Simulation summary

According to PBEsol, the (001) face of galena (PbS) (15.1 Å film) has an IP of 4.5 eV. Experimentally, PbS (Fm-3m) has an ionisation energy of 5 eV (photoemission threshold).

According to PBE, the (100) face of ORb in #71 (10.4 Å film) has an IP of 2.0 eV.

According to HSE06@PBE, the (100) face of GeO4Si in #65 (9.1 Å film) has an IP of 9.2 eV.

According to HSE06@PBE, the (0001) face of quartz (O2Si) in #154 (5.5 Å film) has an IP of 9.6 eV. In the lab, O2Si (amorphous) shows an ionisation energy of 9.4 eV.

According to PBEsol, the (11-20) surface of In2NSb in R3m (3.9 Å film) has an IP of 5.0 eV.

According to LDA, the (0001) surface of 4H-Ge in P63/mmc (6.6 Å film, hydrogen-capped) has an IP of 4.7 eV.

According to PBEsol0, the (100) face of CGe4Si5 in #44 (3.7 Å film) has an IP of 5.8 eV.

At the HSE06@PBE level, a 2D form of 2H-S2Sn in #164 (3 layers) shows an IP of 7.2 eV. Measurements on S2Sn (P-3m1) find an ionisation energy of 6.44 eV (single crystal, 300 K, slight surface contamination, possible band bending, XPS).